Simulation summary

crystal	space group	case	functional	remark	result
the reaction Ni(CH2CHCH2)(Cp)* → Ni(Cp)* + CH2CHCH2* on Ni/Si-terminated NiSi(111) precovered with 3.5 CH3 per nm²	-	1.16 nm² cell	r²SCAN+rVV10//rev-vdW-DF2	the same calculation in rev-vdW-DF2 missed its lab check on clean surfaces' barriers; the layer rearranges into a higher form than its reference, and a lower one may exist; DFT didn't follow the whole path	activation barrier relative to the adsorbed reactant 0.55 eV; TS energy vs. gas-phase reactant -0.77 eV
amorphous Ga-Zn-O with Ga:Zn = 2:1	-	O atom (bonded to 2 Ga and 1 Zn; 3.93 Å from the defect) at interstitial H (charge -1; as a hydroxyl; nearest metals Ga at 2.2 Å, Ga at 2.2 Å, Zn at 2.4 Å, Ga at 2.9 Å and Ga at 3.1 Å)	HSE06 on r²SCAN geometries	such values missed their lab check; a learned potential made the glass; metals trap two of the electrons	¹⁷O quadrupolar coupling constant C_Q 6.07 MHz
Ga-doped polar orthorhombic Hf$_{0.5}$Zr$_{0.5}$O$_2$ (Pca2₁) with Ga on 12.5% of cation sites and charge-compensating vacancies on 3.12% of O sites	-	clamped to the polar phase's (001) plane at +2% biaxial strain, in its own lowest orientation, one quasi-random Hf14Zr14Ga4O62 cell	LDA	not checked against measurements	shortest pseudocubic lattice parameter 4.918 Å; intermediate pseudocubic lattice parameter 5.074 Å; largest pseudocubic lattice parameter 5.296 Å
reaction SiCH3* → CH3* + Si* on Ni-terminated δ-Ni2Si(100) (axes b < a < c) precovered with 13.4 Si per nm²	-	1.05 nm² cell	r²SCAN+rVV10//rev-vdW-DF2	not checked against measurements; the surface itself rearranges	reaction energy for separately adsorbed reactants and products -0.72 eV
rock salt Al0.67Sc0.33N with Si on 8.33% of the cation sites and C on 8.33% of the anion sites	-	stress-free, one quasi-random Al28Sc16Si4C4N44 cell	LDA	the same calculation in HSE06 missed its lab check	computed band-gap energy (counting any defect levels) 0.86 eV
(21$\bar{3}$1) twin boundary in hcp Ru with Zn solute	-	one solute atom per 0.93 nm²	RPBE	only its sign in r2SCAN was checked against measurements	Rice-Wang strengthening energy per solute atom (positive = strengthening, negative = embrittling), solute in its most stable site on either fracture surface -1.24 eV
splitting of chemisorbed CH$_3$C(CH$_2$)N into adsorbed CH$_2$C(CH$_2$)N and a hydrogen adatom on Al-terminated NiAl(100)	-	-	rev-vdW-DF2	this method missed its lab check	activation barrier relative to the adsorbed reactant 0.88 eV
single Mg adatom at a square-microfacet (A-type) step on the Zn(0001) surface	-	-	transition-state theory on PBEsol with r²SCAN+rVV10's prefactor	the same calculation in r2SCAN+rVV10 missed its lab check on barriers	jump rate per path parallel to the step at its foot, 25 °C 1.1e+11 s⁻¹
GaAs (gallium arsenide)	-	defect pair of antisite Ga on the As sublattice and a N-on-As substitution, in its lowest form at each charge	r²SCAN	-	lowest diagonal component of the elastic dipole tensor in its principal axes, for charge state -2 and a Fermi level at the valence band edge (positive if it swells the crystal) -11.7 eV; middle eigenvalue of the elastic dipole tensor, charge state -2, E$_F$ at the valence band maximum (positive for lattice expansion) -10.3 eV; P$_{max}$(q = -2, E$_F$ = E$_{VBM}$), largest eigenvalue of the elastic dipole tensor (positive = expansion) -9.7 eV
clean (101) face of TiO$_2$ in the anatase structure	-	surface O atom (bonded to 2 Ti, and to Ga of the adsorbate; level with the adsorbate-free surface's top heavy atom) beside intact adsorbed GaMe3, coverage 0.86 per nm²	r²SCAN on r²SCAN+rVV10 geometries	-	ground-state Bader charge of O -1.13 e; Bader charge on core-ionised O, counting the hole's positive charge -0.74 e
orthorhombic IrSi (iridium monosilicide)	Pnma, no. 62	one P atom captured by the Si monovacancy	RPBE on rescaled r²SCAN geometries	not checked against measurements; the lowest interstitial has a host atom off its site, which may take a high barrier to reach; in the undisturbed crystal it would dissolve less, bind to vacancies more strongly and perhaps move faster	common logarithm of the vacancy content per matrix atom that puts half of the P in P–vacancy complexes at 100 °C -65.2; common logarithm of the vacancy content per matrix atom that puts half of the P in P–vacancy complexes at 400 °C -36.0; common logarithm of the vacancy content per matrix atom that puts half of the P in P–vacancy complexes at 800 °C -22.5
substitutional Sb on Si sites at the WSi$_2$(110)/TiN(111) interface (tetragonal WSi$_2$, N-terminated TiN)	-	most stable site, one solute atom per 0.71 nm², matched at 4:9 surface cells, rotated by 0.2°, TiN strained by 1.2% and 0.4%	r²SCAN	an idealized interface, with no sites tried inside the TiN	nearest Si neighbor distance of the Sb solute 2.79 Å; nearest W neighbor distance of the Sb solute 2.79 Å; nearest N neighbor distance of the Sb solute 2.92 Å; nearest Ti neighbor distance of the Sb solute 3.56 Å; Bader charge of solute Sb 0.25 e; V$_{Vor}$(Sb solute) 19.6 Å3
β-silicon nitride	P6$_3$/m, no. 176	defect pair of a Hf-on-Si substitution and a vacant N site, on the N site with 3 Si neighbours at a mean 1.74 Å, net spin 1 μB at charge -2 and 0 μB at charge -3	r²SCAN	-	ΔQ in the one-dimensional configuration coordinate diagram (-2/-3) 2.00 amu^½ Å; largest atom displacement on changing charge state, -2/-3 0.31 Å
bare β-Ga2O3(010)	-	C atom (in C2H5Zn; bonded to 3 H and C) of reacted ZnEt2 (split into C2H5Zn (on Ga and O) and C2H5 (on Ga)), coverage 0.73 per nm²	r²SCAN ΔSCF on r²SCAN+rVV10 geometries	its lab check passed, but had no case like this; the surface is metastable, as it has a lower form; other products may be lower	BE(C 1s) relative to E$_{vac}$ of the surface prior to adsorption (single-line experimental calibration) 290.59 eV
amorphous In-Ga-Zn oxide (In:Ga:Zn = 2:1:1)	-	In atom (with a share of the trapped electrons; neighbours O at 2.16, 2.24, 2.26 and 2.27 Å; nearest metal In at 2.87 Å; 1.71 Å from the defect) at an O vacancy with one H 2.6 Å away (charge -1; as H on metal; the missing O was bonded to 3 In; the metals nearest to the vacant site are In at 1.7 Å, In at 1.8 Å, In at 2.3 Å, In at 3.1 Å and Ga at 3.4 Å)	LAK on r²SCAN geometries	such values missed their lab check, which had only other elements; a learned potential made the glass; it may ionize in a larger cell; metals trap two of the electrons, and in HSE06 such forms are almost never as stable as charge +1	indium-115 quadrupolar coupling C_Q -276 MHz; quadrupolar asymmetry parameter η$_Q$ 0.21
Cu(111) (clean surface)	-	surface Cu atom (bonded to H and 9 Cu, and to Si of the adsorbate; 0.1 Å above the adsorbate-free surface's top heavy atom) beside the adsorbed product of the step SiH2Cl* → SiH2* + Cl* (earlier: SiH2Cl2 dissociates at its bond to Cl), coverage 1.14 per nm²	r²SCAN on r²SCAN+rVV10 geometries	the product may have lower forms	ground-state Bader charge of Cu 0.06 e; Bader charge on core-ionised Cu, counting the hole's positive charge 0.57 e
alpha-alumina	-	defect pair of a Zn-on-Al substitution and the H interstitial, net spin 1 μB at charge +1 and 0 μB at charge 0	HISS	such values missed their lab check	Franck–Condon relaxation energy in charge state +1 after a vertical transition from charge state 0 1.29 eV; S (q = +1, from the q = 0 geometry) 27; effective phonon frequency ħΩ for charge state +1 in the +1/0 configuration coordinate diagram 38 meV; Franck–Condon relaxation energy in charge state 0 after a vertical transition from charge state +1 1.71 eV; S (q = 0, from the q = +1 geometry) 34; effective phonon frequency ħΩ for charge state 0 in the +1/0 configuration coordinate diagram 43 meV
OH-covered monoclinic HfO$_2$($\bar{1}$11) (2.3 terminal OH nm⁻², 2.3 bridging OH nm⁻²)	-	band of the torsion of OH bonded to Hf (mixed with the motion of the slab's own bonds; one mode per cell) at the reacting site before the step O-H* + MoOCl4 → O-MoOCl3* + HCl, 1.3 nm² cell	r²SCAN+rVV10	such values missed their lab check in r2SCAN+rVV10; other bonds also changed, which the equation doesn't show; less sure, as it couples to atoms that were held	harmonic frequency 552 cm⁻¹
attack of O* on Pt(acac)* forming Pt(CH$_3$C(O)CHC(CH$_2$)O)* and OH* on platinum (111)	-	acac: acetylacetonate	RPBE//rev-vdW-DF2	this method puts whole depositions too far uphill	reaction energy for separately adsorbed reactants and products 0.66 eV
near-interface V_O–F defect in the o-Hf$_{0.5}$Zr$_{0.5}$O$_2$(100)/a-SiO$_2$ stack	-	1.8 Å into the orthorhombic Hf0.5Zr0.5O2 from interface 1	r²SCAN	one site in one model; the same calculation in HSE06 missed its lab check	ε(+1/0) − E$_{VBM}$ (orthorhombic Hf$_{0.5}$Zr$_{0.5}$O$_2$) 4.31 eV
4H-silicon carbide	P6$_3$mc, no. 186	defect pair of a Ga-on-Si substitution and a Ga-on-Si substitution, in its lowest form at each charge	DD-r²SCAN	the spin is unsure; not checked against measurements	Ω$_{rel}$ at q = 0 8.3 Å3; strain derivative of the formation energy in charge state 0 under tensile biaxial strain in the (001) plane -142 meV/%; dE_f/dε for uniaxial stress ∥ [100] (ε > 0 in tension, q = 0, min. over orientations) -116 meV/%; strain sensitivity of the defect formation energy under [100] uniaxial tensile stress, signed maximum over orientations (q = 0) 62 meV/%
antipolar orthorhombic (Pbca) Hf$_{0.75}$Zr$_{0.25}$O$_2$ doped with 6.25 cat.% Sc, charge-compensated by oxygen vacancies on 1.56% of the O sites	-	stress-free, one quasi-random Hf23Zr7Sc2O63 cell	r²SCAN+rVV10	-	effective coordination number (ECN) of Sc 6.3; average bond length of Sc 2.140 Å; effective coordination number (ECN) of Hf 6.8; average bond length of Hf 2.129 Å; effective coordination number (ECN) of Zr 6.8; average bond length of Zr 2.150 Å
molybdite (molybdenum trioxide)	-	Au-on-Mo substitution, in the growth that favours it most, with chemical potentials relative to the elements of 0 eV for Au and -4.98 eV for Mo	r²SCAN+rVV10 with HSE06 band edges	not checked against measurements	defect formation energy at mid-gap 5.53 eV
O interstitial in amorphous InGaZnO$_4$	-	at a site where it rests at charge 0 as a peroxide ion, with O bonded to Ga at 2.00 Å, Zn at 2.28 Å, and O bonded to Ga at 1.93 Å, Zn at 2.14 Å, In at 2.43 Å	DD-PBE0	a learned potential made the glass; not checked against measurements, and a related check on crystals missed; one site in one model	transition level (0/2-) below E$_c$ 1.40 eV